Within r2SCANh, BaC8Mg15 in F-43m is found to have a computed fundamental gap including spin–orbit effects of 1.26 eV, a ρ of 2.87 g cm⁻³ and an energy relative to the most stable decomposition products of 372 meV per atom. Ag8Ga7AlSe8S8 in P1 was studied in r2SCANh, where its computed fundamental gap including spin–orbit effects equals 1.93 eV, its ρ equals 5.11 g cm⁻³ and its energy relative to the most stable decomposition products equals 9 meV per atom. ordered BaHf0.25Ti0.75O3 in I4mm was studied in HSE06, where its computed fundamental gap including spin–orbit effects equals 3.59 eV. Within r2SCANh, GeN16Ti7Zn8 in P1 is found to have a computed fundamental gap including spin–orbit effects of 3.55 eV, a ρ of 5.06 g cm⁻³ and an energy relative to the most stable decomposition products of 5 meV per atom. Within HSE06, Ti9SnO20 in C2/m is found to have a computed fundamental gap including spin–orbit effects of 3.51 eV, a ρ of 4.58 g cm⁻³ and an energy relative to the most stable decomposition products of 38 meV per atom. Cr15Ta16MoO88 in R3m was studied in HSE06, where its computed fundamental gap including spin–orbit effects equals 3.09 eV. Within r2SCANh, Cu24NbP7S16Se16 in Cm is found to have a computed fundamental gap including spin–orbit effects of 1.53 eV, a ρ of 4.95 g cm⁻³ and an energy relative to the most stable decomposition products of 37 meV per atom. Bi15Mg32O72Sb in P3 was studied in HSE06, where its computed fundamental gap including spin–orbit effects equals 2.92 eV. Within r2SCANh, Al16As31Ga16N in Fmm2 is found to have a computed fundamental gap including spin–orbit effects of 1.38 eV, a ρ of 4.54 g cm⁻³ and an energy relative to the most stable decomposition products of 46 meV per atom. Within r2SCANh, HgMg12O36Zn23 in Cm is found to have a computed fundamental gap including spin–orbit effects of 2.63 eV, a ρ of 5.00 g cm⁻³ and an energy relative to the most stable decomposition products of 59 meV per atom. Within r2SCANh, Ga8Al8As8P7N in P1 is found to have a computed fundamental gap including spin–orbit effects of 1.51 eV, a ρ of 4.02 g cm⁻³ and an energy relative to the most stable decomposition products of 120 meV per atom. Within HSE06, Sr24NbV15O64 in R3m is found to have a computed fundamental gap including spin–orbit effects of 5.28 eV. Within r2SCANh, Ag17Al9CuIn9O36 in P3m1 is found to have a computed fundamental gap including spin–orbit effects of 1.77 eV, a ρ of 6.82 g cm⁻³ and an energy relative to the most stable decomposition products of 108 meV per atom. Ag8Ba16LaO32Sc7 in I4/mmm was studied in HSE06, where its computed fundamental gap including spin–orbit effects equals 3.08 eV. Within r2SCANh, Ag8Ga7O16Sb in P1 is found to have a computed fundamental gap including spin–orbit effects of 1.91 eV, a ρ of 6.54 g cm⁻³ and an energy relative to the most stable decomposition products of 126 meV per atom. Within HSE06, AlCa18Ga17S27Se18 in P3m1 is found to have a computed fundamental gap including spin–orbit effects of 1.89 eV.